{"formula": "Co4 Pd4 Pt5", "sg": "I4/m", "xc": "EAM (force field)", "remark": "without LO-TO splitting", "ω_max(Γ) [cm⁻¹]": 229}